With DFT (PBE), we obtain for the TiGeSi(110) surface in F222, #22 (t$_{film}$ = 4.3 Å) a mean NN distance of 2.522 angstrom, a film thickness (nucleus to nucleus) of 3.291 angstrom and a minimum atomic pair distance r$_{min}$ of 2.512 angstrom.
With DFT (PBEsol), we obtain for the Al$_{2}$CO(11$\bar{2}$0) surface in R3m, #160 (t$_{film}$ = 8.1 Å) a mean NN distance of 1.873 angstrom, a film thickness (nucleus to nucleus) of 6.833 angstrom and a minimum atomic pair distance r$_{min}$ of 1.804 angstrom.